Computed values

[r2SCAN+rVV10] C₁₀H₁₀F₂O₄S₂ [#2]: minimum C–H interatomic distance = 1.08 angstrom, minimum C–F interatomic distance = 1.34 angstrom, dNN(C–C) = 1.38 angstrom, minimum O–S interatomic distance = 1.44 angstrom
[r2SCAN] CaNi5Si2 [Immm]: minimum Ni–Si interatomic distance = 2.22 angstrom, minimum Ca–Si interatomic distance = 2.94 angstrom
[r2SCAN] Pd₆ScO₈ [#225]: minimum Pd–O interatomic distance = 2.00 angstrom, minimum Sc–O interatomic distance = 2.24 angstrom
[r2SCAN] Y₄GaSbN [#63]: minimum Y–N interatomic distance = 2.32 angstrom, minimum Y–Ga interatomic distance = 3.05 angstrom, minimum Y–Sb interatomic distance = 3.08 angstrom
[r2SCAN] PdPtF₆ [#14]: minimum Pt–F interatomic distance = 1.95 angstrom, minimum Pd–F interatomic distance = 2.16 angstrom
[r2SCAN] TaWO₆ [#225]: minimum W–O interatomic distance = 1.90 angstrom, minimum Ta–O interatomic distance = 1.96 angstrom
[r2SCAN] Zr4IrCu3 [R-3m]: minimum Zr–Cu interatomic distance = 2.73 angstrom, minimum Zr–Ir interatomic distance = 2.81 angstrom
[r2SCAN+rVV10] Cs₃CdPu₂S₆ [#12]: minimum Pu–S interatomic distance = 2.76 angstrom, minimum Cd–S interatomic distance = 2.77 angstrom, minimum Cs–S interatomic distance = 3.46 angstrom
[r2SCAN] CsIrTaO6 [Imma]: minimum Ir–O interatomic distance = 1.91 angstrom, minimum Ta–O interatomic distance = 1.96 angstrom, minimum Cs–O interatomic distance = 3.22 angstrom
[r2SCAN+U] UNp₂F₁₁ [#72]: minimum Np–F interatomic distance = 2.21 angstrom, minimum U–F interatomic distance = 2.29 angstrom
[r2SCAN+rVV10] C₁₂H₁₄Fe₂N₄O₄S₂ [#2]: minimum C–S interatomic distance = 1.82 angstrom
[r2SCAN] CaCuZn [#51]: minimum Cu–Zn interatomic distance = 2.45 angstrom, minimum Ca–Cu interatomic distance = 3.04 angstrom
[r2SCAN] Sc4Ga2Al5 [P2/m]: dNN(Ga–Ga) = 2.56 angstrom, minimum Ga–Al interatomic distance = 2.68 angstrom, dNN(Al–Al) = 2.73 angstrom, minimum Sc–Ga interatomic distance = 2.84 angstrom
[r2SCAN] Zr₃Sn₄Sb₂ [#5]: dNN(Sn–Sn) = 2.98 angstrom, minimum Zr–Sb interatomic distance = 2.99 angstrom, minimum Zr–Sn interatomic distance = 3.00 angstrom
[r2SCAN+rVV10] La₅S₇ [#12]: minimum La–S interatomic distance = 2.81 angstrom
[r2SCAN+U] Mg₃₀ZnCoO₃₂ [#123]: minimum Mg–O interatomic distance = 2.08 angstrom, minimum Co–O interatomic distance = 2.13 angstrom, minimum Zn–O interatomic distance = 2.13 angstrom
[r2SCAN] MgMn₅P₃ [#63]: minimum Mn–P interatomic distance = 2.32 angstrom, dNN(Mn–Mn) = 2.52 angstrom, minimum Mg–P interatomic distance = 2.78 angstrom
[r2SCAN] Zr5Sb [C2/m]: dNN(Zr–Zr) = 3.10 angstrom, minimum Zr–Sb interatomic distance = 3.12 angstrom
[r2SCAN] NbVCo₆ [#160]: minimum V–Co interatomic distance = 2.41 angstrom, dNN(Co–Co) = 2.43 angstrom, minimum Nb–Co interatomic distance = 2.51 angstrom
[r2SCAN] HfZrRh [#129]: minimum Hf–Rh interatomic distance = 2.83 angstrom, minimum Zr–Rh interatomic distance = 2.85 angstrom
[r2SCAN+rVV10] Ba₃GaSb [#12]: dNN(Ga–Ga) = 2.84 angstrom, minimum Ba–Ga interatomic distance = 3.26 angstrom, minimum Ba–Sb interatomic distance = 3.48 angstrom, dNN(Ba–Ba) = 3.52 angstrom
[r2SCAN] HfNbMo [Imma]: dNN(Mo–Mo) = 2.67 angstrom, minimum Nb–Mo interatomic distance = 2.71 angstrom, minimum Hf–Mo interatomic distance = 3.15 angstrom
[r2SCAN] Na2MoO3(SeO3) [P213]: minimum Se–O interatomic distance = 1.71 angstrom, minimum Mo–O interatomic distance = 1.75 angstrom, minimum Na–O interatomic distance = 2.35 angstrom
[r2SCAN] La₃RuCu [#2]: minimum La–Ru interatomic distance = 2.56 angstrom, dNN(Cu–Cu) = 2.72 angstrom